{"formula": "bilayer of BiTeI (I-Bi-Te from the bottom) on BiTeI (Te-Bi-I from the bottom) in AbC CbA stacking", "case": "stacking listed bottom to top, anions in uppercase", "xc": "rev-vdW-DF2", "remark": "not checked against measurements; sensitive to the choice of valence shells", "total energy minus that of the AbC AcB-stacked structure [meV per unit cell]": 79.03, "van der Waals gap (distance between facing atomic planes) [Å]": 3.986}
{"formula": "antiparallel bilayer of MgCl2 on HfS2 halfway between AbC AcB and AbC BaC stacking", "case": "registry given bottom first, anions in caps, strained to a shared lattice constant a", "xc": "DFT (LDA)", "remark": "not checked against measurements", "total energy minus that of the AbC AcB-stacked structure [meV per unit cell]": 14.96, "van der Waals gap (distance between facing atomic planes) [Å]": 3.068, "electrostatic potential offset between vacuum plateaus (top minus bottom) [mV]": 107.3}